Simulation summary

BaSiF6 (barium hexafluorosilicate) [F-43m, cubic] | r²SCAN | magnetic moment 0.00 μB per atom
intermetallic ScNi4Al [Cmmm, orthorhombic] | r²SCAN | magnetic moment 0.00 μB per atom
Cu2GaBSe4 [I-4] | HSE06+D3 | magnetic moment 0.00 μB per atom
YAl2 (yttrium dialuminide) [Cmmm, orthorhombic] | r²SCAN | magnetic moment 0.00 μB per atom
Nd3CuSnSe7 (neodymium copper tin selenide) [P6_3, hexagonal] | HSE06 (remark: 4f moments left out) | magnetic moment 0.00 μB per atom
Ca2AgAl [Cmcm] | LDA | magnetic moment 0.00 μB per atom
rhombohedral antimony selenide [R-3m, rhombohedral] | optB86b-vdW | magnetic moment 0.00 μB per atom
CsZn4B3O9 [P2/c, monoclinic] | r²SCAN | magnetic moment 0.00 μB per atom
HfTi2C3 (hafnium titanium carbide) [P-3m1, trigonal] | r²SCAN | magnetic moment 0.00 μB per atom
Y3Cu4Si4 (yttrium copper silicide) [Immm, orthorhombic] | r²SCAN | magnetic moment 0.00 μB per atom
MnTi3Se6 (manganese titanium selenide) [R-3, rhombohedral] | r2SCAN+rVV10 | magnetic moment 0.30 μB per atom
ZrTi3Sb2 [I4mm] | r²SCAN (remark: the magnetic order is undecided) | magnetic moment 0.04 μB per atom
Ni4Nb2O9 (nickel niobium oxide) [Pbcn, orthorhombic] | r2SCAN+rVV10 | magnetic moment 0.00 μB per atom
intermetallic Y3Cu2Ga9 [Immm, orthorhombic] | r²SCAN | magnetic moment 0.00 μB per atom
Hg2ZnSe3 (mercury zinc selenide) [Cc, monoclinic] | r2SCANh | magnetic moment 0.00 μB per atom
KCuPdSe5 (potassium copper palladium selenide) [P2_1/m, monoclinic] | r²SCAN | magnetic moment 0.00 μB per atom
intermetallic FePd2Au [P4/mmm, tetragonal] | OFR2 | magnetic moment 0.92 μB per atom
TmOBr [P4/nmm, tetragonal] | HSE06+D3 (remark: 4f moments left out) | magnetic moment 0.00 μB per atom
AuAlS2 (gold aluminum sulfide) [I-42d, tetragonal] | r²SCAN | magnetic moment 0.00 μB per atom
YSc2N3 (yttrium scandium nitride) [C2/m, monoclinic] | r²SCAN | magnetic moment 0.00 μB per atom
K2CeMnO4 (potassium cerium manganese oxide) [P2/m, monoclinic] | r2SCAN+U | magnetic moment 0.00 μB per atom
ZrPd2P2 [P-3m1] | r²SCAN | magnetic moment 0.00 μB per atom
AuSn8W7O32 (gold tin tungsten oxide) [P1, triclinic] | r²SCAN (remark: the magnetic order is undecided) | magnetic moment 0.02 μB per atom
Hf4InN2 (hafnium indium nitride) [Cmcm, orthorhombic] | r²SCAN | magnetic moment 0.00 μB per atom
Ba2Mg6Si3 (barium magnesium silicide) [P-62m, hexagonal] | r²SCAN | magnetic moment 0.00 μB per atom
Sn7Cd8Cu16SiTe32 [I-42m, tetragonal] | r2SCAN+rVV10 | magnetic moment 0.00 μB per atom
intermetallic PrCu3Ga2 [Cmmm, orthorhombic] | r²SCAN (remark: 4f moments left out) | magnetic moment 0.00 μB per atom
ScAuIn [P-62c] | r²SCAN | magnetic moment 0.00 μB per atom
Mg2HgCdS4 (magnesium mercury cadmium sulfide) [Pmn2_1, orthorhombic] | r2SCAN+rVV10 | magnetic moment 0.00 μB per atom
Ca3CuSi2 (calcium copper silicide) [Pnma, orthorhombic] | r2SCAN+rVV10 | magnetic moment 0.00 μB per atom
Sc10Tl3Sb3 (scandium thallium antimonide) [P-62m, hexagonal] | r2SCAN+rVV10 (remark: the magnetic order is undecided) | magnetic moment 0.08 μB per atom
intermetallic TaZnAl [Amm2, orthorhombic] | r²SCAN | magnetic moment 0.00 μB per atom